Calculated properties

Q: What does DFT-HSE06 give for a Si dangling bond (backed by three Si, a centre of the Pb family) with added S near the interface of Si4O5N2/Si(001) (at a depth of 0.9 Å in the Si from interface 1) (remark: one site in one model; the site was built around H, so may be tight; a lower structure may be missing; the passivant also bonds to other atoms; a nearby site is lower; a lower state of another sort isn't counted; not checked against measurements)?
A: The binding energy of S relative to a free S atom (positive if bound), charge state 0 before and after binding is 2.43 eV.

Task: estimate the DFT-r2SCAN result for V_O with added S near the a-Al2O3/a-InGaZnO4 interface (in the amorphous Al2O3, 1.2 Å away from interface 1) (remark: one site in one model; includes a wider rearrangement of the stack; not checked against measurements).
Answer: binding energy of S relative to a free S atom (positive if bound), charge state +1 before and after binding 2.59 eV and binding energy of S relative to a free S atom (positive if bound), charge state 0 before and after binding 4.04 eV

Task: estimate the DFT-HSE06 result for V_O with added S near the a-Al2O3/a-InGaZn4O7 interface (in the amorphous Al2O3, 0.2 Å away from interface 1) (remark: one site in one model; not checked against measurements).
Answer: binding energy of S relative to a free S atom (positive if bound), charge state 0 before and after binding 4.56 eV

Q: What does HISS give for V_O with added S near the a-SiO2/a-InGaZnO4 interface (in the amorphous InGaZnO4, 1.3 Å away from interface 1) (remark: one site in one model; includes a wider rearrangement of the stack; not checked against measurements)?
A: The binding energy of S relative to a free S atom (positive if bound), charge state +1 before and after binding is 3.11 eV.